Calculated properties

clean copper (100) surface, ordered monolayer of the alkyne C12H5F17 (R-C≡CH → RCC* + ½ H2, R = 1H,1H,2H,2H-perfluorodecyl), areal density 2.25 nm⁻², 1-molecule supercell by optB88-vdW on rev-vdW-DF2 geometries (remark: not checked against measurements; noisy by about 0.05 eV) → work function of the uncoated surface 4.85 eV
Si-H bond of Si(SiH3)(OH)2-H, a cluster model of Si, cleaved in water by HF2⁻ with NH4⁺, associative mechanism, 3 additional explicit waters, preformed etchant complex at 1 mol/L by DLPNO-CCSD(T)/CBS//B3LYP-D4 plus ωB97M-V/SMD solvation (remark: this method missed its lab check) → Gibbs energy of the reactant complex relative to the separated reactants (25 °C) 18.9 kJ/mol, Gibbs energy of the first transition state relative to the separated reactants (Si-F forms, 25 °C) 59.6 kJ/mol, Gibbs energy of the intermediate relative to the separated reactants (adduct, 25 °C) 37.0 kJ/mol, Gibbs energy of the second transition state relative to the separated reactants (Si-H breaks and 2 H transfers, 25 °C) 73.9 kJ/mol, Gibbs energy of the product complex relative to the separated reactants (25 °C) -83.8 kJ/mol
fluorinated wurtzite ZnO(10-10) (F coverage 11.9 nm⁻²), surface Zn atom (bonded to O and 2 F, and to 2 F of the adsorbate; 2.7 Å below the adsorbate-free surface's top heavy atom) beside reacted WF6 (split into F5W (on O and Zn) and F (on Zn)), θ = 0.75 nm⁻² by r²SCAN on r²SCAN+rVV10 geometries (remark: the surface is metastable, as it has a lower form; other products may be lower) → Bader charge of Zn (ground state) 1.44 e, Bader charge of Zn (with the core hole, counting its charge) 2.05 e
the reaction SiCl3OH* → SiCl2OH* + Cl* on Si-terminated Mo5Si3(110) by r²SCAN+rVV10//rev-vdW-DF2 (remark: the same calculation in rev-vdW-DF2 missed its lab check) → activation barrier from the adsorbed reactant 0.68 eV, energy of the transition state relative to the gas-phase reactant 0.18 eV
amorphous In-Ga-Zn oxide (In:Ga:Zn = 2:3:1), Ga atom (bonded to 5 O; 3.89 Å from the defect) at an O vacancy with one H 3.0 Å away (charge -1; as H on metal; the missing O was bonded to 2 Ga and 1 Zn; the metals nearest to the vacant site are Zn at 1.8 Å, In at 2.0 Å, In at 2.5 Å, Ga at 3.3 Å and Ga at 3.5 Å) by LAK on r²SCAN geometries (remark: such values missed their lab check; a learned potential made the glass; metals trap two of the electrons, and in HSE06 such forms are almost never as stable as charge +1; includes a lasting rearrangement of the glass) → quadrupole coupling C_Q of ⁷¹Ga -11.7 MHz
a-GaZnO (Ga:Zn = 1:2), O atom (neighbours Zn at 1.88 Å (which has 4 O), Zn at 1.89 Å (4 O), Zn at 1.90 Å (5 O)), sample 1, generated by quenching, no defect introduced, smeared by 1 eV, energy axis anchored to the peak position measured for ZnO by r²SCAN with half a core hole (remark: such values missed their lab check; a learned potential made the glass) → onset of the O K-edge absorption (where the cross-section reaches 0.25 Mb) 531.59 eV, centroid of the O K-edge absorption (over 528 to 548 eV) 538.79 eV, peak energy of the O K-edge absorption (1st of 2 peaks) 536.5 eV, peak energy of the O K-edge absorption (2nd of 2 peaks) 543.1 eV
single Ge adatom on clean GaAs(110) by rev-vdW-DF2 (remark: the same calculation in r2SCAN+rVV10 missed its lab check on barriers) → hopping diffusion barrier in the easiest direction 0.421 eV, hopping diffusion barrier in the second easiest direction 0.907 eV
ordered In0.25Al0.75P (P-43m, cubic), W replacing In (WIn), chemically ordered alloy by DD-RSH-CAM (remark: a charge may not be stable) → highest stable charge 2 e
formation of C* and O* from surface-bound CO on the (0001) facet of Ru with preadsorbed F at an areal density of 11.8 nm⁻², A = 1.02 nm² by harmonic transition-state theory on rev-vdW-DF2 (remark: this method missed its lab check on clean surfaces' barriers; the barrier may be far too high, as the path may not begin at the reactant's lowest pose) → log10 of the forward rate constant in s⁻¹ (200 °C) -26.3, log10 of the forward rate constant in s⁻¹ (300 °C) -19.6, log10 of the forward rate constant in s⁻¹ (400 °C) -15.0, log10 of the backward rate constant in s⁻¹ (300 °C, per site at unit coverages) -3.0, log10 of the reaction probability per collision from the gas (300 °C, if the layer doesn't block it) -23.4
a-InGaO (In:Ga = 2:1), In atom (bonded to 5 O; to 6 O without the defect; 2.23 Å from the defect) at an O vacancy (charge 0; the missing O was bonded to 4 In; nearest metals In at 1.6 Å, In at 2.2 Å, In at 2.2 Å, In at 2.6 Å and In at 3.6 Å) by r2SCAN (remark: not checked against measurements; a learned potential made the glass; with the core hole its sign may differ) → initial-state In 1s binding-energy shift (relative to its element's mean in the defect-free film) 0.20 eV, initial-state In 1s binding-energy shift (relative to the same atom without the defect) 0.63 eV
amorphous InGaZnO4 surface model (OH coverage = 6.9 nm⁻²), band of the Si-H stretch of SiH2 bonded to two O (the higher in wavenumber of 2 such; one mode per cell) at the reacting site after the step O-H* + O-SiH2(NEt2)* → (O)2SiH2* + HNEt2 (earlier: SiH2(NEt2)2 binds at O-H and loses NEt2 as HNEt2), simulation cell of 1.2 nm² by PBEsol (remark: such values missed their lab check in r2SCAN+rVV10; one small patch, and a learned potential made the glass; the product may have lower forms) → harmonic wavenumber 2142 cm-1
bare Mo(110) surface, C atom (bonded to O and Co, and to 3 Mo of the surface; one of 4 alike) of intact adsorbed dicobalt hexacarbonyl tert-butylacetylene, θ = 0.65 nm⁻² by RPBE ΔSCF on r²SCAN+rVV10 geometries (remark: not checked against measurements; partly dissociated, with a bond stretched by over 18%) → core-level C 1s binding-energy shift (relative to C bonded to O and Co in gaseous CCTBA, a mean over 6 such atoms, after adding the adsorbate-free surface's work function) -3.79 eV